Computed values

Crystal & Space group & Case & Functional & Remark & Result \\
\hline
orthorhombic HfSeTe & I2$_{1}$2$_{1}$2$_{1}$ & - & HSE06 & - & formation energy -0.89 eV per atom \\
tetragonal CuCrZr & P4/nmm & - & WC & not the ground state; doubtful & computed band gap 0.00 eV \\
BaMoSe4 & I41/a & - & GGA-PBEsol & - & lowest optical phonon at the zone centre (negative if imaginary) -29.88 cm⁻¹ \\
SrInAlSe4 & P4/nbm & - & HSE06 & - & computed band gap 2.50 eV \\
orthorhombic Ti$_{3}$SiB & Cmcm & under 2 GPa & HSE06 & - & volume 13.8 Å³ per atom \\
rhombohedral AlRh$_{3}$Ce$_{2}$ & R$\bar{3}$m & - & r²SCAN & - & lowest optical phonon at the zone centre (negative if imaginary) 74.56 cm⁻¹ \\
monoclinic Hg$_{2}$Sn$_{4}$S$_{3}$Te$_{3}$ & Pm & - & HSEsol & - & computed smallest direct gap 1.073 eV \\
La2Ag3Pd & Pmm2 & - & HSE06 & - & computed band gap 0.00 eV \\